DFT results

Crystal, Theory, Remark, Result
orthorhombic Nb₂B₃ (010) on top of rutile-type iridium oxide (110), r2SCAN+rVV10, -, interface separation energy 4.95 J/m^2; shortest nearest-neighbor distance across the interface 2.09 Å; work function of Nb₂B₃ minus that of IrO₂ -1.82 eV
I41/amd Mo2N(001) on P42/mnm MgF2(100), r2SCAN+rVV10, this method failed a lab check: work of separation, interface separation energy 1.01 J/m^2
cubic copper niobium sulfide (110)/cubic zinc sulfide (110) stack, r2SCAN+rVV10 with HSE06 band edges, -, valence band offset Ev(Cu₃NbS₄) − Ev(ZnS) 0.803 eV; conduction band offset Ec(Cu₃NbS₄) − Ec(ZnS) -0.0225 eV
Fm-3m PbTe(100) on Pnma GeSe(100), r2SCAN+rVV10, -, interface separation energy 0.429 J/m^2; shortest nearest-neighbor distance across the interface 3.25 Å; interfacial dipole shift -0.297 eV